Computed values

When half-Heusler LiZnAs (F-43m) is calculated with DFT (r2SCAN), the mass density is 4.75 g/cm^3, the energy relative to competing phases is -123 meV/atom and the cohesive energy is 2.60 eV per atom. As measured, it has a density of 4.58 g/cm³ (zincblende).
When InGaSeS2 (Cmc2_1) is calculated with r2SCAN+rVV10, the mass density is 4.66 g/cm^3, the energy relative to competing phases is -7 meV/atom and the cohesive energy is 3.68 eV per atom.
We ran r2SCAN+rVV10 on RbNaPbO3 (C2/c) and found that its mass density is 5.95 g/cm^3, its energy relative to competing phases is 36 meV/atom and its cohesive energy is 3.68 eV per atom.
When SrCaFe4O7 (Cc) is calculated with r2SCAN+U, the mass density is 4.36 g/cm^3 and the energy relative to competing phases is 34 meV/atom.
We ran DFT (r2SCAN) on NdRh3B2 (P6/mmm) and found that its mass density is 9.77 g/cm^3, its energy relative to competing phases is 14 meV/atom and its DOS at the Fermi level is 0.44 per eV per atom.
When GaSiO3 (P-31m) is calculated with DFT (r2SCAN), the mass density is 4.22 g/cm^3, the energy relative to competing phases is 234 meV/atom and the cohesive energy is 5.49 eV per atom.
We ran DFT (r2SCAN) on Fe3Co2 (R-3m) and found that its mass density is 8.27 g/cm^3, its energy relative to competing phases is 33 meV/atom, its cohesive energy is 4.85 eV per atom and its DOS at the Fermi level is 0.42 per eV per atom.
We ran DFT (r2SCAN) on AlHf4N3 (P6_3/mmc) and found that its mass density is 11.94 g/cm^3, its energy relative to competing phases is 21 meV/atom, its cohesive energy is 6.97 eV per atom and its DOS at the Fermi level is 0.23 per eV per atom.
When BaGa2Te4 (I422) is calculated with r2SCAN+rVV10, the mass density is 5.37 g/cm^3, the energy relative to competing phases is 7 meV/atom and the cohesive energy is 3.54 eV per atom.
When LaCr2Si2C (P4/mmm) is calculated with DFT (r2SCAN), the mass density is 5.74 g/cm^3, the energy relative to competing phases is 26 meV/atom, the cohesive energy is 5.06 eV per atom and the DOS at the Fermi level is 0.45 per eV per atom.
When KNa4Cl5 (R-3m) is calculated with r2SCAN+rVV10, the mass density is 2.21 g/cm^3, the energy relative to competing phases is 11 meV/atom and the cohesive energy is 3.37 eV per atom.
When RbAg3Te2 (P-1) (no spin) is calculated with DFT (r2SCAN), the mass density is 6.33 g/cm^3 and the cohesive energy is 2.79 eV per atom.
We ran DFT (r2SCAN) on Hg2ZnS3 (Cmc2_1) and found that its mass density is 6.59 g/cm^3, its energy relative to competing phases is 27 meV/atom and its cohesive energy is 2.34 eV per atom.
When Mn2Pd3Sn (C2/m) is calculated with DFT (r2SCAN), the mass density is 9.56 g/cm^3, the energy relative to competing phases is 25 meV/atom, the cohesive energy is 4.18 eV per atom and the DOS at the Fermi level is 0.31 per eV per atom.
We ran DFT (r2SCAN) on Fe6Ge2B (P-62m) and found that its mass density is 7.97 g/cm^3, its energy relative to competing phases is 22 meV/atom, its cohesive energy is 4.76 eV per atom and its DOS at the Fermi level is 0.51 per eV per atom.
We ran DFT (r2SCAN) on Ti7Ni3 (P4/mmm) and found that its mass density is 5.77 g/cm^3, its energy relative to competing phases is 14 meV/atom, its cohesive energy is 4.91 eV per atom and its DOS at the Fermi level is 0.79 per eV per atom. In experiments on Ti7Ni3 (amorphous), the density is 5.54 g/cm³.
When Cu6I5Br (P3m1) is calculated with r2SCAN+rVV10, the mass density is 5.97 g/cm^3, the energy relative to competing phases is 23 meV/atom and the cohesive energy is 2.99 eV per atom.
When CdP4 (P21/c) is calculated with DFT (r2SCAN), the mass density is 3.79 g/cm^3 and the cohesive energy is 3.06 eV per atom. Measurements on it find a density of 3.9 g/cm³ (monoclinic).
When Mn3Zn5 (Cmmm) is calculated with DFT (r2SCAN), the mass density is 7.25 g/cm^3, the energy relative to competing phases is 22 meV/atom, the cohesive energy is 2.22 eV per atom and the DOS at the Fermi level is 0.40 per eV per atom.
When Ba3Zr2O7 (I4/mmm) is calculated with DFT (r2SCAN), the mass density is 6.08 g/cm^3, the energy relative to competing phases is -1 meV/atom and the cohesive energy is 6.59 eV per atom.
When LiBeAsO4 (I-4) is calculated with DFT (r2SCAN), the mass density is 3.47 g/cm^3, the energy relative to competing phases is -32 meV/atom and the cohesive energy is 4.92 eV per atom.
When Al2IrO6 (P321) is calculated with DFT (r2SCAN), the mass density is 6.70 g/cm^3, the energy relative to competing phases is 84 meV/atom and the cohesive energy is 5.56 eV per atom.
When Zr3Co8Zn (R3m) is calculated with DFT (r2SCAN), the mass density is 8.34 g/cm^3, the energy relative to competing phases is 29 meV/atom, the cohesive energy is 4.87 eV per atom and the DOS at the Fermi level is 1.02 per eV per atom.
We ran DFT (r2SCAN) on Cs3NaPb4 (Cmcm) and found that its mass density is 5.75 g/cm^3, its energy relative to competing phases is -18 meV/atom and its cohesive energy is 2.20 eV per atom.
When SrBr2 (Pnma) is calculated with DFT (r2SCAN), the mass density is 3.90 g/cm^3, the energy relative to competing phases is -829 meV/atom and the cohesive energy is 3.91 eV per atom. Experimentally, SrBr2 (P4/n) has a density of 4.22 g/cm³ (288 to 298 K) and a cohesive energy of 271.8 kcal/mol (298 K).
When ZrIrAs (Pnma) is calculated with DFT (r2SCAN), the mass density is 11.93 g/cm^3, the energy relative to competing phases is 77 meV/atom, the cohesive energy is 6.21 eV per atom and the DOS at the Fermi level is 0.13 per eV per atom.
When BeSiAsP (I212121) is calculated with DFT (r2SCAN), the mass density is 3.34 g/cm^3, the energy relative to competing phases is 8 meV/atom and the cohesive energy is 4.05 eV per atom.
We ran DFT (r2SCAN) on Y3GaN (Pm-3m) and found that its mass density is 5.48 g/cm^3, its energy relative to competing phases is -15 meV/atom, its cohesive energy is 5.12 eV per atom and its DOS at the Fermi level is 0.37 per eV per atom.
We ran r2SCAN+U on Li4V3OF11 (P1) and found that its mass density is 3.41 g/cm^3 and its energy relative to competing phases is 36 meV/atom.
When PaN (Fm-3m) is calculated with DFT (PBEsol), the mass density is 13.79 g/cm^3, the energy relative to competing phases is -258 meV/atom and the DOS at the Fermi level is 0.56 per eV per atom.
When Li2BiS3 (P-1) is calculated with DFT (r2SCAN), the mass density is 4.05 g/cm^3, the energy relative to competing phases is 46 meV/atom and the cohesive energy is 3.28 eV per atom.
We ran r2SCAN+U on V3BO6 (Pnma) and found that its mass density is 4.46 g/cm^3 and its energy relative to competing phases is -3 meV/atom.